YAlSi in Cmcm, (110) surface, 3.7 Å film by DFT-PBE -> N(E) within ~0.2 eV of E<sub>F</sub> 0.814 states/eV per atom
tetragonal Ta<sub>4</sub>WC<sub>5</sub> in I4/m, (100) facet, 3.5 Å film by DFT-PBE (remark: doubtful) -> N(E) within ~0.2 eV of E<sub>F</sub> 0.334 states/eV per atom
AuGa, (001) film, about 9 Å thick, with La for the outermost Ga by DFT (r2SCAN) (remark: doubtful) -> N(E) within ~0.2 eV of E<sub>F</sub> 0.486 states/eV per atom
trigonal TiSTe in P3m1, ultrathin sheet, 2 layers by PBE+D3(BJ) -> N(E) within ~0.2 eV of E<sub>F</sub> 0.440 states/eV per atom
trigonal Ge<sub>3</sub>C in P3m1, (11-20) facet, 5.3 Å film by DFT (LDA) -> N(E) within ~0.2 eV of E<sub>F</sub> 0.575 states/eV per atom
monoclinic TaNb<sub>3</sub>AsP<sub>3</sub> in Cm by DFT (r2SCAN) (remark: doubtful) -> N(E) within ~0.2 eV of E<sub>F</sub> 0.125 states/eV per atom
TiPt<sub>3</sub>, (111) surface slab, about 9 Å thick by DFT-PBEsol -> N(E) within ~0.2 eV of E<sub>F</sub> 0.502 states/eV per atom
orthorhombic FeCoNi in Imm2 by RPBE -> N(E) within ~0.2 eV of E<sub>F</sub> 1.098 states/eV per atom, mean magnitude of the group velocity on the Fermi surface 2.564 10⁵ m/s, spin polarisation near the Fermi level -71.73 %, largest atomic spin magnetic moment 2.612 μB
Cr3NiSb4 in P-3m1, (10-10) surface, 3.4 Å film by DFT-PBEsol -> N(E) within ~0.2 eV of E<sub>F</sub> 0.680 states/eV per atom, spin polarisation near the Fermi level -18.81 %, largest atomic spin magnetic moment 3.126 μB
rhombohedral TaNb<sub>2</sub>HfC<sub>3</sub> in R3m by DFT-PBE -> N(E) within ~0.2 eV of E<sub>F</sub> 0.456 states/eV per atom
orthorhombic Ni<sub>2</sub>InSb in Pmn2<sub>1</sub> by DFT-PBEsol -> N(E) within ~0.2 eV of E<sub>F</sub> 0.386 states/eV per atom
orthorhombic Pb<sub>3</sub>GeSn<sub>2</sub> in Imm2, (010) facet, 20.9 Å film by PBEsol+D3(BJ) -> N(E) within ~0.2 eV of E<sub>F</sub> 0.263 states/eV per atom